DFT results

Task: estimate the DFT (r2SCAN) result for BiRuSe (P2_1/c, monoclinic).
Answer: nearest neighbours (Ru–Se) 2.44 Å and nearest neighbours (Bi–Ru) 2.72 Å

Q: What does DFT (r2SCAN) give for Ca8Pt2Zn (Cm)?
A: The nearest neighbours (Ca–Pt) is 2.94 Å and the nearest neighbours (Ca–Zn) is 3.19 Å.

Task: estimate the DFT (r2SCAN) result for Fe2Ni3Zn (P4/mmm, tetragonal).
Answer: nearest neighbours (Fe–Ni) 2.49 Å and nearest neighbours (Ni–Zn) 2.51 Å

Task: estimate the DFT (r2SCAN) result for Fe3Ta2S8 (Pbam, orthorhombic).
Answer: nearest neighbours (Fe–S) 2.25 Å and nearest neighbours (Ta–S) 2.43 Å

Task: estimate the r2SCAN+U+rVV10 result for ordered MnI2.5Br0.5 (Pm, monoclinic).
Answer: nearest neighbours (Mn–Br) 2.60 Å and nearest neighbours (Mn–I) 2.85 Å

Task: estimate the r2SCAN+rVV10 result for KPbInCl6 (P-31c, trigonal).
Answer: nearest neighbours (In–Cl) 2.53 Å, nearest neighbours (Pb–Cl) 2.89 Å and nearest neighbours (K–Cl) 3.09 Å

Task: estimate the DFT (r2SCAN) result for Sr2Pd4GaSn3 (P-4m2, tetragonal).
Answer: nearest neighbours (Pd–Ga) 2.65 Å, nearest neighbours (Pd–Sn) 2.65 Å and nearest neighbours (Sr–Sn) 3.51 Å

Task: estimate the r2SCAN+U result for Sr(VO)2(PO4)2·4H2O (Cc, monoclinic).
Answer: nearest neighbours (H–O) 0.97 Å, nearest neighbours (P–O) 1.53 Å, nearest neighbours (V–O) 1.60 Å and nearest neighbours (Sr–O) 2.54 Å

Q: What does DFT (r2SCAN) give for Ti4SnGeN2 (P-6m2, hexagonal)?
A: The nearest neighbours (Ti–N) is 2.10 Å, the nearest neighbours (Ti–Ge) is 2.71 Å and the nearest neighbours (Ti–Sn) is 2.92 Å.

Q: What does r2SCAN+rVV10 give for Cs2SrSnBr6 (P4/mmm, tetragonal)?
A: The nearest neighbours (Sn–Br) is 2.89 Å, the nearest neighbours (Sr–Br) is 2.92 Å and the nearest neighbours (Cs–Br) is 4.09 Å.

Q: What does r2SCAN+U give for LaCu3Cr4O12 (Im-3, cubic)?
A: The nearest neighbours (Cu–O) is 1.89 Å, the nearest neighbours (Cr–O) is 1.96 Å and the nearest neighbours (La–O) is 2.60 Å.

Q: What does r2SCAN+rVV10 give for RbCdBr2F (P2_1/m, monoclinic)?
A: The nearest neighbours (Cd–F) is 2.13 Å, the nearest neighbours (Rb–F) is 2.65 Å and the nearest neighbours (Cd–Br) is 2.74 Å.

Task: estimate the r2SCAN+rVV10 result for cubic Na3Sb.
Answer: nearest neighbours (Na–Na) 3.22 Å and nearest neighbours (Na–Sb) 3.22 Å

Q: What does DFT (r2SCAN) give for Cr2Ni5Rh5 (C2/m)?
A: The nearest neighbours (Cr–Rh) is 2.52 Å, the nearest neighbours (Cr–Ni) is 2.56 Å, the nearest neighbours (Ni–Ni) is 2.58 Å and the nearest neighbours (Ni–Rh) is 2.58 Å.

Q: What does r2SCAN+rVV10 give for C14H13N3O7Zn (P-1, triclinic)?
A: The nearest neighbours (H–O) is 0.97 Å, the nearest neighbours (H–C) is 1.08 Å, the nearest neighbours (N–O) is 1.23 Å, the nearest neighbours (C–O) is 1.24 Å, the nearest neighbours (N–C) is 1.28 Å and the nearest neighbours (C–C) is 1.38 Å.

Task: estimate the DFT (r2SCAN) result for Ca2LuBiO6 (P2_1/c, monoclinic).
Answer: nearest neighbours (Bi–O) 2.10 Å, nearest neighbours (Lu–O) 2.18 Å and nearest neighbours (Ca–O) 2.33 Å